{"compound": "Si(111) with a full layer of Cl, one on each top Si atom", "system": "etch step Cl2(g) → Cl (held as an anion, near the surface but with no covalent bond to it) + Cl (on its neighbour Si and a further Si), with the surface's Si-Si parted (the first reaction of Cl2 near the Si-Si back bond of (*Si)3SiCl), surface area of 1.15 nm² per cell", "method": "transition-state theory on HSE06-D3(BJ)//r2SCAN+rVV10 with a CCSD(T) cluster correction", "remark": "r2SCAN+rVV10 missed its lab check on barriers; another bond may react more easily", "log10 of the rate of crossing the barrier in s⁻¹ (from the gas at 1 Torr, per free site, 25 °C)": -30.1, "log10 of the rate of crossing the barrier in s⁻¹ (from the gas at 1 Torr, per free site, 250 °C)": -16.1, "log10 of the rate of crossing the barrier in s⁻¹ (from the gas at 1 Torr, per free site, 600 °C)": -8.5, "log10 of the rate constant of crossing the barrier in s⁻¹ (from the adsorbed state, 25 °C)": -22.7}